Simulation summary

- Mg₂ZrSn in P4/mmm, (001) surface plane: r2SCAN surface energy per unit area 1.09 J/m^2
- HfAl₄C₄ in P3̄m1: r2SCAN mass density 5.29 g/cm^3, energy relative to competing phases 12 meV/atom, atomisation energy per atom 6.09 eV atom⁻¹, Fermi-level density of states 0.12 per eV per atom
- Ce₄OsIr in C2/c: r²SCAN+rVV10 (remark: the magnetic order is undecided) maximum magnetic moment on an individual atom 0.75 μB, saturation magnetisation μ_0M_s 0.28 T, absolute value of the spin polarization at E_F 49 %, min(E_non-FM) − E_FM 0.0 meV per magnetic atom
- CaThV₂O₈ in I4̄m2: r2SCAN formation energy from the elements -3.25 eV atom⁻¹